First-principles data

ZnS (F-43m), temperature: 300, grain: 20 by Boltzmann equation in PET-MAD, on a structure that the potential relaxed and DFT didn't → mean lattice thermal conductivity at 300 K by the Boltzmann equation in a learned potential 44.39 W/(m K), lattice thermal conductivity in its best direction at 300 K by the Boltzmann equation in a learned potential 44.39 W/(m K), lattice thermal conductivity in its worst direction at 300 K by the Boltzmann equation in a learned potential 44.39 W/(m K), ratio of the best direction's lattice thermal conductivity to the worst's at 300 K by the Boltzmann equation in a learned potential 1.00, mean lattice thermal conductivity with one isotope of each element at 300 K by the Boltzmann equation in a learned potential 50.77 W/(m K), mean width of the phonons, as a share of their frequency, at 300 K by the Boltzmann equation in a learned potential 1.83 %; vs observed: thermal conductivity = 26.6 W/(m K) (sphalerite, single crystal, 273 K)
ZnBe2Te3 (Cmc21), temperature: 300 by Boltzmann equation in PET-MAD, on a structure that the potential relaxed and DFT didn't → mean lattice thermal conductivity at 300 K by the Boltzmann equation in a learned potential 17.60 W/(m K), lattice thermal conductivity in its best direction at 300 K by the Boltzmann equation in a learned potential 19.78 W/(m K), lattice thermal conductivity in its worst direction at 300 K by the Boltzmann equation in a learned potential 15.48 W/(m K), ratio of the best direction's lattice thermal conductivity to the worst's at 300 K by the Boltzmann equation in a learned potential 1.28, mean lattice thermal conductivity with one isotope of each element at 300 K by the Boltzmann equation in a learned potential 19.07 W/(m K), mean width of the phonons, as a share of their frequency, at 300 K by the Boltzmann equation in a learned potential 0.66 %
Mg₅ZnSb₃As (P3m1, trigonal), temperature: 300 by Boltzmann equation in PET-MAD, on a structure that the potential relaxed and DFT didn't → mean lattice thermal conductivity at 300 K by the Boltzmann equation in a learned potential 0.70 W/(m K), lattice thermal conductivity in its best direction at 300 K by the Boltzmann equation in a learned potential 0.71 W/(m K), lattice thermal conductivity in its worst direction at 300 K by the Boltzmann equation in a learned potential 0.67 W/(m K), ratio of the best direction's lattice thermal conductivity to the worst's at 300 K by the Boltzmann equation in a learned potential 1.07, mean lattice thermal conductivity with one isotope of each element at 300 K by the Boltzmann equation in a learned potential 0.71 W/(m K), mean width of the phonons, as a share of their frequency, at 300 K by the Boltzmann equation in a learned potential 7.69 %
PtGa₂O₅ (C2/m, monoclinic), temperature: 300 by Boltzmann equation in PET-MAD, on a structure that the potential relaxed and DFT didn't → mean lattice thermal conductivity at 300 K by the Boltzmann equation in a learned potential 14.90 W/(m K), lattice thermal conductivity in its best direction at 300 K by the Boltzmann equation in a learned potential 28.57 W/(m K), lattice thermal conductivity in its worst direction at 300 K by the Boltzmann equation in a learned potential 5.71 W/(m K), ratio of the best direction's lattice thermal conductivity to the worst's at 300 K by the Boltzmann equation in a learned potential 5.00, mean lattice thermal conductivity with one isotope of each element at 300 K by the Boltzmann equation in a learned potential 15.02 W/(m K), mean width of the phonons, as a share of their frequency, at 300 K by the Boltzmann equation in a learned potential 1.19 %
Cu₂MoO₄ (P-1, triclinic), temperature: 300 by Boltzmann equation in PET-MAD, on a structure that the potential relaxed and DFT didn't → mean lattice thermal conductivity at 300 K by the Boltzmann equation in a learned potential 0.91 W/(m K), lattice thermal conductivity in its best direction at 300 K by the Boltzmann equation in a learned potential 1.25 W/(m K), lattice thermal conductivity in its worst direction at 300 K by the Boltzmann equation in a learned potential 0.56 W/(m K), ratio of the best direction's lattice thermal conductivity to the worst's at 300 K by the Boltzmann equation in a learned potential 2.24, mean lattice thermal conductivity with one isotope of each element at 300 K by the Boltzmann equation in a learned potential 0.91 W/(m K), mean width of the phonons, as a share of their frequency, at 300 K by the Boltzmann equation in a learned potential 6.70 %
ScBO₃ (R-3c, rhombohedral), temperature: 300 by Boltzmann equation in PET-MAD, on a structure that the potential relaxed and DFT didn't → mean lattice thermal conductivity at 300 K by the Boltzmann equation in a learned potential 16.41 W/(m K), lattice thermal conductivity in its best direction at 300 K by the Boltzmann equation in a learned potential 17.08 W/(m K), lattice thermal conductivity in its worst direction at 300 K by the Boltzmann equation in a learned potential 16.08 W/(m K), ratio of the best direction's lattice thermal conductivity to the worst's at 300 K by the Boltzmann equation in a learned potential 1.06, mean lattice thermal conductivity with one isotope of each element at 300 K by the Boltzmann equation in a learned potential 16.57 W/(m K), mean width of the phonons, as a share of their frequency, at 300 K by the Boltzmann equation in a learned potential 1.20 %
TaSbO₅ (F-43m, cubic), temperature: 300 by Boltzmann equation in PET-MAD, on a structure that the potential relaxed and DFT didn't → mean lattice thermal conductivity at 300 K by the Boltzmann equation in a learned potential 8.05 W/(m K), lattice thermal conductivity in its best direction at 300 K by the Boltzmann equation in a learned potential 8.05 W/(m K), lattice thermal conductivity in its worst direction at 300 K by the Boltzmann equation in a learned potential 8.05 W/(m K), ratio of the best direction's lattice thermal conductivity to the worst's at 300 K by the Boltzmann equation in a learned potential 1.00, mean lattice thermal conductivity with one isotope of each element at 300 K by the Boltzmann equation in a learned potential 8.06 W/(m K), mean width of the phonons, as a share of their frequency, at 300 K by the Boltzmann equation in a learned potential 1.90 %
Cs₂ZnSiTe₄ (C2/c, monoclinic), temperature: 300 by Boltzmann equation in PET-MAD, on a structure that the potential relaxed and DFT didn't → mean lattice thermal conductivity at 300 K by the Boltzmann equation in a learned potential 0.36 W/(m K), lattice thermal conductivity in its best direction at 300 K by the Boltzmann equation in a learned potential 0.42 W/(m K), lattice thermal conductivity in its worst direction at 300 K by the Boltzmann equation in a learned potential 0.25 W/(m K), ratio of the best direction's lattice thermal conductivity to the worst's at 300 K by the Boltzmann equation in a learned potential 1.63, mean lattice thermal conductivity with one isotope of each element at 300 K by the Boltzmann equation in a learned potential 0.36 W/(m K), mean width of the phonons, as a share of their frequency, at 300 K by the Boltzmann equation in a learned potential 3.52 %